antimony trichloride in No. 167 was studied in r2SCAN meta-GGA, where its ρ_calc equals 3.31 g/cm3 and its energy relative to competing phases equals 94 meV per atom. In the lab, SbCl3 (Pnma) shows a density of 3.14 g/cm³ (288 to 298 K).
BaHfGeO5 in No. 15 was studied in r2SCAN meta-GGA, where its ρ_calc equals 6.54 g/cm3 and its cohesive energy per atom equals 6.29 eV per atom.
TiRuO4 in Cmmm was studied in r2SCAN meta-GGA, where its ρ_calc equals 5.59 g/cm3, its cohesive energy per atom equals 5.92 eV per atom and its electronic DOS g(EF) equals 0.104 per eV per atom.
Within r2SCAN+rVV10, (NO)(B2F7) in P21 is found to have a ρ_calc of 2.27 g/cm3, an energy relative to competing phases of 9 meV per atom and a cohesive energy per atom of 4.81 eV per atom.
Li2PtSi in No. 216 was studied in r2SCAN meta-GGA, where its ρ_calc equals 7.78 g/cm3, its energy relative to competing phases equals 15 meV per atom, its cohesive energy per atom equals 4.08 eV per atom and its electronic DOS g(EF) equals 0.32 per eV per atom.
Within r2SCAN meta-GGA, CsAsO3 in No. 14 is found to have a ρ_calc of 4.15 g/cm3, an energy relative to competing phases of -22 meV per atom and a cohesive energy per atom of 4.09 eV per atom.
V2P2O7 in No. 15 was studied in r2SCAN+U, where its ρ_calc equals 3.72 g/cm3 and its energy relative to competing phases equals 23 meV per atom.
Within r2SCAN meta-GGA, Ag2MgSiO4 in No. 82 is found to have a ρ_calc of 5.32 g/cm3, an energy relative to competing phases of 32 meV per atom and a cohesive energy per atom of 4.88 eV per atom.
Within r2SCAN meta-GGA, Sr2Al3 in No. 43 is found to have a ρ_calc of 3.04 g/cm3, an energy relative to competing phases of 64 meV per atom, a cohesive energy per atom of 3.10 eV per atom and an electronic DOS g(EF) of 0.65 per eV per atom.
Ba2SnSbO6 in No. 123 was studied in r2SCAN+rVV10, where its ρ_calc equals 6.98 g/cm3, its energy relative to competing phases equals 32 meV per atom, its cohesive energy per atom equals 5.19 eV per atom and its electronic DOS g(EF) equals 0.05 per eV per atom.
Within r2SCAN+rVV10, Ge7Se8 in No. 38 is found to have a ρ_calc of 4.73 g/cm3, an energy relative to competing phases of 33 meV per atom and a cohesive energy per atom of 3.55 eV per atom.
ZrNb2 in No. 129 was studied in r2SCAN+D4, where its ρ_calc equals 7.83 g/cm3, its energy relative to competing phases equals 60 meV per atom and its electronic DOS g(EF) equals 1.46 per eV per atom.